First-principles data

crystal & system & theory & remark & activation barrier (from the adsorbed state) [eV] & transition-state energy (relative to the separated reactants) [eV] \\
\hline
silicon (100)-(2×1) with a single iodine on each dimer atom & etch step (*Si)2(*SiI)SiI + I2(g) → (*Si)2SiI2 + *SiI2 (I2 breaking the Si-Si dimer bond), 1.18 nm² surface cell & rev-vdW-DF2//r²SCAN+rVV10 & r2SCAN+rVV10 missed its lab check on barriers; a lower path may exist; includes the strain of a crowded layer & 2.79 & 2.43 \\